First-principles data

Experimentally, TiO2 (anatase, I41/amd) has an electron mass of 1 m_e (single crystal). PBE+U gives rutile titanium(IV) oxide [P4₂/mnm, No. 136] (remark: doubtful) a conduction-band effective mass of 0.90 m_0. BLYP predicts that cubic perovskite lead metastannate (at 3 GPa) has a conduction-band effective mass of 0.22 m_0.